DFT results

| compound | space group | experimental value | theory | result |
|---|---|---|---|---|
| NaAg2TiS4 | P-42m | - | r²SCAN | D_calc 3.51 g cm⁻³; cohesive energy (E_coh) 3.71 eV/atom; N(E_F) 0.79 per eV per atom |
| S3O4Cl6 | C2 | - | r²SCAN+D4 | D_calc 2.10 g cm⁻³; signed distance to the hull of all other phases (positive above) 193 meV/atom |
| Ti3MoAl2 | I4/mmm | - | r²SCAN | D_calc 5.10 g cm⁻³; signed distance to the hull of all other phases (positive above) -5 meV/atom; cohesive energy (E_coh) 4.87 eV/atom; N(E_F) 0.37 per eV per atom |
| Ca3MnFe2O8 | Pmn21 | - | r²SCAN | D_calc 4.25 g cm⁻³; signed distance to the hull of all other phases (positive above) -6 meV/atom; cohesive energy (E_coh) 5.47 eV/atom |
| WMoS4 | Pm | - | r²SCAN+rVV10 | D_calc 6.25 g cm⁻³; cohesive energy (E_coh) 5.41 eV/atom |
| Eu2CCl2 | P-3m1 | - | r²SCAN | D_calc 5.08 g cm⁻³; signed distance to the hull of all other phases (positive above) 440 meV/atom; cohesive energy (E_coh) 4.24 eV/atom |
| NiRuTaTe2 | Pnma | - | r²SCAN+rVV10 | D_calc 9.81 g cm⁻³; signed distance to the hull of all other phases (positive above) 66 meV/atom; cohesive energy (E_coh) 5.33 eV/atom; N(E_F) 0.52 per eV per atom |
| Y5Ni2Sb | I4/mcm | - | r²SCAN | D_calc 5.81 g cm⁻³; signed distance to the hull of all other phases (positive above) 9 meV/atom; cohesive energy (E_coh) 4.61 eV/atom; N(E_F) 0.81 per eV per atom |
| BaLu2S4 | Cmcm | BaLu2S4 (CaFe2O4 type, Pnma): density 5.99 g/cm³ (X-ray density) | r²SCAN+rVV10 | D_calc 6.00 g cm⁻³; signed distance to the hull of all other phases (positive above) 34 meV/atom; cohesive energy (E_coh) 5.81 eV/atom |
| Al3SbSe4 | P21/m | - | r²SCAN+rVV10 | D_calc 4.13 g cm⁻³; cohesive energy (E_coh) 3.92 eV/atom |
| Ac2HfSeS4 | Pmc2_1 | - | r²SCAN+rVV10 | D_calc 7.11 g cm⁻³; cohesive energy (E_coh) 5.94 eV/atom |
| Ba2CoO4 | C2/m | - | r²SCAN | D_calc 5.52 g cm⁻³; cohesive energy (E_coh) 5.14 eV/atom |